Simulation summary

Crystal	Case	Functional	Remark	Transition-state energy relative to the separated reactants [eV]	Activation barrier from the adsorbed state [eV]	Change in transition-state energy on inhibition, inhibited minus uninhibited, most favourable site on each surface [eV]	Reaction energy from the separated reactants to the adsorbed products [eV]	Reaction energy to the fully separated products, referenced to the separated reactants [eV]
amorphous SiO2 film surface with an areal OH density of 4.1/nm²	reaction O-H* + MoO2Br2 → O-MoO2Br* + HBr at a full inhibitor layer of acetic acid (bound by AcOH + OH* → C2H3O2* + H2O; 3.4 per nm²), 1.45 nm² cell	r²SCAN+rVV10	not checked against measurements; one patch of a glass that a learned potential made; the slab has a lower form	0.63	1.52	0.68	-0.30	0.05